Calculated properties

## two-atom system of uncharged He and F in free space, lowest-lying state found, measured from the free-atom dissociation limit
scalar-relativistic CCSD(T) results
remark: not checked against measurements
interaction energy (2 Å apart): 0.065 eV
interaction energy (2.2 Å apart): 0.020 eV

## amorphous mixed oxide of indium, gallium and zinc in the atomic proportions 10:1:1, In atom (bonded to 5 O; 3.42 Å from the defect) at an O vacancy (charge +2; the missing O was bonded to 3 In; nearest metals In at 1.7 Å, In at 2.3 Å, In at 2.4 Å, In at 3.1 Å and In at 3.3 Å)
r2SCAN results
remark: not checked against measurements; a learned potential made the glass; includes a lasting rearrangement of the glass; without the cell's charged background, about 0.2 eV higher per unit of positive charge; with the core hole its sign may differ
initial-state In 1s binding-energy shift (relative to its element's mean in the defect-free film): 0.13 eV
initial-state In 1s binding-energy shift (relative to the same atom without the defect): -0.09 eV

## gas-phase dissociative electron attachment e⁻ + HiPr-amd → (CH3)2CHNC(CH3)NH⁻ + iPr, parent molecule: N,N'-diisopropylacetamidine
B2GP-PLYP-D3(BJ)//ωB97X-D3(BJ) results
remark: not checked against measurements
thermochemical threshold energy at 0 K: 1.37 eV

## Ta2C in P-3m1
optB86b-vdW on r2SCAN geometries results
energy of formation (against diamond): -0.66 eV/atom

## clean W(110) surface, reaction ZrCp(NMe2)3 → Zr(C5H5)(NMe2)2* + NMe2* (ZrCp(NMe2)3 = (cyclopentadienyl)tris(dimethylamido)zirconium), 1.13 nm² surface unit cell, gas-phase pressure of 10 Pa
transition-state theory on optB88-vdW//r2SCAN+rVV10 results
remark: r2SCAN+rVV10 missed its lab check on sticking probabilities; crowded by its periodic images; the adsorbed molecule has a nearly broken bond; with estimated vibrations
log10 of the rate constant of the reaction from the adsorbed state in s⁻¹ (250 °C): 2.5

## two-atom system of uncharged Rb and Bi in free space, lowest-lying electronic state obtained
scalar-relativistic r2SCAN results
highest occupied orbital energy (0.8 Å apart): -3.83 eV
highest occupied orbital energy (0.9 Å apart): -3.85 eV
highest occupied orbital energy (1 Å apart): -3.93 eV
highest occupied orbital energy (1.1 Å apart): -3.98 eV
highest occupied orbital energy (1.2 Å apart): -3.98 eV
highest occupied orbital energy (1.3 Å apart): -3.94 eV

## CH2NCH2* → CH2NCH* + H* on the Si-terminated tetragonal WSi2(112) surface
harmonic transition-state theory on optB88-vdW//rev-vdW-DF2 results
remark: the same calculation in rev-vdW-DF2 missed its lab check on barriers
log10 of the forward rate constant in s⁻¹ (200 °C): 1.7
log10 of the forward rate constant in s⁻¹ (300 °C): 3.7
log10 of the forward rate constant in s⁻¹ (400 °C): 5.1
log10 of the backward rate constant in s⁻¹ (300 °C, per site at unit coverages): 5.1

## first transition state in the aqueous cleavage of the Si-Si bond of Si(SiH3)(PH2)(OH)-SiH3 (a cluster model of silicon with phosphorus) by HF, 3 further explicit waters, etchant at 1 mol/L, associative path; at this point: Si-F forms and 2 H transfers
ωB97M-V/SMD//B3LYP-D4 results
Si-Si Wiberg bond order (bond to the leaving group): 0.92
intrinsic atomic orbital charge on the central Si: 0.82 e
intrinsic atomic orbital charge on the leaving Si: 0.30 e
Si-F Wiberg bond order (forming bond): 0.28

## gas-phase dissociation PH2(OiPr) → PH2 + OiPr
PBE0-D3(BJ)//ωB97X-D3(BJ) results
remark: not checked against measurements
bond dissociation energy at 0 K: 3.22 eV

## In adatom on freestanding monolayer 1T-HfS2
rev-vdW-DF2 results
remark: depends on the cell's size; not checked against measurements
formation energy when neutral (from solid In): 0.08 eV

## β-Ga2O3 (010) surface without adsorbates, surface O atom (bonded to 2 Ga, and to Hf of the adsorbate; 0.1 Å above the adsorbate-free surface's top heavy atom) beside the adsorbed product of the step HfCl4 → HfCl3* + Cl*, surface coverage 0.73 nm⁻²
HSE06 ΔSCF on r2SCAN+rVV10 geometries results
remark: its lab check passed, but had no case like this; the surface is metastable, as it has a lower form; the product may have lower forms
core-level O 1s binding energy (from the vacuum level of the adsorbate-free surface, calibrated to one measured line): 537.23 eV
core-level O 1s binding-energy shift (relative to the substrate's own line): 0.94 eV

## HF-induced Si–O bond scission in Si(CH3)(OH)2–OH (low-k OSG cluster model) in water, 1 M etchant, 3 more waters treated explicitly, associative channel, distinct from the lowest-lying path found
ωB97M-V/SMD//B3LYP-D4 results
remark: this method missed its lab check
Gibbs energy barrier at 25 °C (largest rise from the reactants or any minimum reached first): 76.9 kJ/mol